Computed values

| Crystal | Symmetry | System | Functional | Remark | Result | experimental value |
|---|---|---|---|---|---|---|
| Ti2TaAlC2 | P63mc | - | MS1 | - | N(E) within ~0.4 eV of EF 0.309 states/eV per atom | - |
| Cs2CaI3Cl | No. 71 | - | r2SCAN+D3(BJ) | - | electron effective mass 0.94 m0 | - |
| Au4Cu | No. 139 | - | EAM (force field) | - | polycrystalline shear modulus in the Voigt-Reuss-Hill approximation 31.95 GPa; Hill Young's modulus EH 89.66 GPa; elastic stiffness coefficient c11 208.4 GPa; elastic stiffness coefficient c12 118.3 GPa; elastic stiffness coefficient c13 144.0 GPa; elastic stiffness coefficient c33 163.0 GPa | - |
| HfAl5 | No. 65 | - | DFT-PBEsol | - | N(E) within ~0.2 eV of EF 0.528 states/eV per atom | - |
| Mo2SnN | No. 160 | - | PET-OMat-S (machine-learned potential) | doubtful: the cell is unstable against strain in DFT | elastic stiffness coefficient c11 167.3 GPa; elastic stiffness coefficient c12 122.5 GPa; elastic stiffness coefficient c13 100.9 GPa; elastic stiffness coefficient c33 194.0 GPa; elastic stiffness coefficient c44 10.87 GPa | - |
| GaSc2Au | No. 225 | - | r2SCAN-L | - | atomic volume 19 A^3/atom | - |
| InAl3P3Sb | No. 25 | -3% biaxial strain parallel to (001) | DFT (LDA) | - | calculated lowest direct bandgap 0.845 eV | - |
| Cs2OsO2Cl4 | No. 12 | - | DFT-PBEsol | - | lowest q = 0 optical phonon frequency ν_opt (minus sign if imaginary) 25.53 cm⁻¹; average high-frequency dielectric constant 3.246; static refractive index n(0) averaged over directions 1.802 | - |
| ZrV2Al2 | No. 127 | - | vdW-DF2 | - | N(E) within ~0.2 eV of EF 1.007 states/eV per atom | - |
| Ag2InBiCl6 | No. 146 | using the Na2InBiCl6 cell parameters | DFT-r2SCAN | - | average distance from each atom to its closest neighbor 2.741 angstrom; mean distance between the silver site and the 6 closest atoms 2.810 angstrom | - |
| MgAs2O6 | P-31m | - | SevenNet-0 (machine-learned potential) | - | atomic volume 10 A^3/atom | - |
| BaSiF6 | Fm-3m | - | MS-PBEl | - | E_form -3.4 eV atom⁻¹ | BaSiF6 (R-3m): formation enthalpy = -2894 kJ/mol (298 K) |